Computed values

According to LAK on r2SCAN geometries, an In atom (neighbours O at 2.04, 2.07, 2.11, 2.17 and 2.56 Å; nearest metal Ga at 3.22 Å; 2.47 Å from the defect) at an O vacancy (charge +2; the missing O was bonded to 3 In; nearest metals In at 2.1 Å, In at 2.4 Å, In at 2.5 Å, Ga at 3.1 Å and Zn at 3.5 Å) in amorphous In-Ga-Zn-O (In:Ga:Zn = 5:1:3) (remark: such values missed their lab check, which had only other elements; a learned potential made the glass) has a quadrupole coupling C_Q of ¹¹⁵In of 297 MHz and a field-gradient asymmetry η of 0.30. According to LAK on r2SCAN geometries, an In atom (bonded to 6 O at 2.11 to 2.24 Å) in amorphous In-Ga-Zn-O (In:Ga:Zn = 2:2:1) (defect-free, quenched sample 2) (remark: such values missed their lab check, which had only other elements; a learned potential made the glass) has a quadrupole coupling C_Q of ¹¹⁵In of 134 MHz. According to r2SCAN, an In atom (bonded to 5 O; 3.99 Å from the defect) at interstitial H (charge +1; as a hydroxyl; nearest metals Zn at 2.2 Å, Zn at 2.4 Å, Zn at 2.7 Å, In at 2.7 Å and In at 2.9 Å) in amorphous InGaZnO4 (remark: such values missed their lab check, which had only other elements; a learned potential made the glass) has a quadrupole coupling C_Q of ¹¹⁵In of 265 MHz and a field-gradient asymmetry η of 0.54. At the LAK on r2SCAN geometries level, an In atom (bonded to 5 O at 2.01 to 2.25 Å) in amorphous In-Ga-Zn-O (In:Ga:Zn = 4:1:1) (defect-free, quenched sample 1) (remark: such values missed their lab check, which had only other elements; a learned potential made the glass; the sign means little, as η is near 1) shows a quadrupole coupling C_Q of ¹¹⁵In of -326 MHz. At the LAK on r2SCAN geometries level, an In atom (bonded to 4 O at 2.00 to 2.10 Å) in amorphous In-Ga-Zn oxide (In:Ga:Zn = 3:1:2) (defect-free, quenched sample 5) (remark: such values missed their lab check, which had only other elements; a learned potential made the glass) shows a quadrupole coupling C_Q of ¹¹⁵In of 235 MHz. At the r2SCAN level, an In atom (bonded to 6 O at 2.14 to 2.36 Å) in amorphous In-Ga-Zn-O (In:Ga:Zn = 10:1:1) (defect-free, quenched sample 2) (remark: such values missed their lab check, which had only other elements; a learned potential made the glass) shows a quadrupole coupling C_Q of ¹¹⁵In of 181 MHz and a field-gradient asymmetry η of 0.72. According to LAK on r2SCAN geometries, an In atom (bonded to 5 O; 3.70 Å from the defect) at an O vacancy holding one H (charge +1; as H on metal; the missing O was bonded to 1 In, 1 Ga and 2 Zn; nearest metals Zn at 1.9 Å, Zn at 2.0 Å, Ga at 2.9 Å, Ga at 3.0 Å and In at 3.7 Å) in amorphous In-Ga-Zn-O (In:Ga:Zn = 4:2:3) (remark: such values missed their lab check, which had only other elements; a learned potential made the glass; includes a lasting rearrangement of the glass) has a quadrupole coupling C_Q of ¹¹⁵In of 326 MHz. At the HSE06 on r2SCAN geometries level, an In atom (bonded to 5 O; 3.32 Å from the defect) at interstitial H (charge +1; as a hydroxyl; nearest metals In at 2.5 Å, In at 2.6 Å, In at 2.9 Å, In at 3.1 Å and In at 3.3 Å) in In2O3 in the amorphous phase (remark: such values missed their lab check, which had only other elements; a learned potential made the glass; the structure isn't a minimum in HSE06) shows a quadrupole coupling C_Q of ¹¹⁵In of -130 MHz.